Simulation summary

We ran DFT (r2SCAN) on V10Si6C (space group P-31m) and found that its formation energy is -0.68 eV per atom. When Ba2Cu2AsP (space group P-6m2) is calculated with DFT (r2SCAN), the formation energy is -0.89 eV per atom. We ran DFT (r2SCAN) on TiMo (space group Cmmm) and found that its formation energy is -0.07 eV per atom. We ran DFT (r2SCAN) on ScMnP (space group P-62m) and found that its formation energy is -1.10 eV per atom. We ran DFT (r2SCAN) on BaSrZn4 (space group Imm2) and found that its formation energy is -0.21 eV per atom. When YFeGa3 (space group Pm-3m) is calculated with DFT (r2SCAN), the formation energy is -0.41 eV per atom. When Ti7MoN8 (space group Fm-3m) is calculated with DFT (r2SCAN), the formation energy is -1.74 eV per atom. We ran DFT (r2SCAN) on V2MnB2 (space group P4/mbm) and found that its formation energy is -0.69 eV per atom.